Computed values

[rSCAN] tetragonal Al6CuBa (space group P4/mmm): electronic DOS in a window of about ±0.2 eV centered on the Fermi energy = 0.262 states/eV per atom
[HSEsol] rhombohedral PdCo3Si4 (space group R3): electronic DOS in a window of about ±0.2 eV centered on the Fermi energy = 0.313 states/eV per atom
[GGA-PBEsol] La3O2S (space group P-3m1): electronic DOS in a window of about ±0.2 eV centered on the Fermi energy = 0.430 states/eV per atom, polycrystalline shear modulus in the Voigt-Reuss-Hill approximation = 59.48 GPa, E_VRH = 152.5 GPa, single-crystal elastic constant C11 = 188.1 GPa, single-crystal elastic constant C12 = 73.49 GPa, single-crystal elastic constant C13 = 87.14 GPa
[TPSS] tetragonal Ti2SiC (space group P4/mmm), [100] axis strained uniaxially by +1%: electronic DOS in a window of about ±0.2 eV centered on the Fermi energy = 0.198 states/eV per atom, average vF = 3.478 10⁵ m/s
[HSE] hexagonal AlW2C (space group P63/mmc), -1.5% biaxial strain parallel to (10-10): electronic DOS in a window of about ±0.2 eV centered on the Fermi energy = 0.390 states/eV per atom, E_strain = 8.181 meV per atom, average in-plane stress (tensile positive) = -7.060 GPa
[r2SCAN+SOC] rhombohedral Zn2Cu2CdSe5 (space group R3m): electronic DOS in a window of about ±0.2 eV centered on the Fermi energy = 0.478 states/eV per atom
[DFT-LDA] orthorhombic InAg3 (space group Pmm2) (remark: doubtful: the k-mesh, or the interpolation on it, may be too coarse): electronic DOS in a window of about ±0.2 eV centered on the Fermi energy = 0.284 states/eV per atom
[MS2] indium(II) telluride-II, -3% [111] uniaxial strain, lateral dimensions fixed: electronic DOS in a window of about ±0.2 eV centered on the Fermi energy = 0.434 states/eV per atom, average vF = 10.54 10⁵ m/s, E_strain = 5.770 meV per atom, stress along the uniaxial loading direction (positive for tension) = -1.964 GPa
[LAK] Hf4Ga2CN (space group P-3m1) (remark: doubtful: the average over energy may be far from the value at the Fermi level itself, and can even change the other way): electronic DOS in a window of about ±0.2 eV centered on the Fermi energy = 0.322 states/eV per atom
[r²SCAN] trigonal Ni2AlCo3 (space group P3m1): electronic DOS in a window of about ±0.2 eV centered on the Fermi energy = 0.789 states/eV per atom, spin polarisation in the vicinity of the Fermi level = -58.64 %, largest local spin magnetic moment μ_spin = 1.963 Bohr magnetons
[optB88-vdW] tetragonal SnMoW (space group I4/mmm): electronic DOS in a window of about ±0.2 eV centered on the Fermi energy = 0.348 states/eV per atom
[DFT-LDA] tetragonal Cu4Ru (space group I4/mmm): electronic DOS in a window of about ±0.2 eV centered on the Fermi energy = 0.684 states/eV per atom
[HSE] Nb3Ga (space group Pmmn): electronic DOS in a window of about ±0.2 eV centered on the Fermi energy = 0.547 states/eV per atom
[r²SCAN] orthorhombic Pt4RhFe (space group Amm2): electronic DOS in a window of about ±0.2 eV centered on the Fermi energy = 0.801 states/eV per atom, spin polarisation in the vicinity of the Fermi level = -22.09 %, largest local spin magnetic moment μ_spin = 3.504 Bohr magnetons
[rev-vdW-DF2] ZrCuIn (space group P63mc), on the lattice of ZrAuIn: electronic DOS in a window of about ±0.2 eV centered on the Fermi energy = 0.367 states/eV per atom
[DFT-LDA] tetragonal CoNbTi4 (space group P4/mmm): electronic DOS in a window of about ±0.2 eV centered on the Fermi energy = 1.249 states/eV per atom, largest local spin magnetic moment μ_spin = 0.000 Bohr magnetons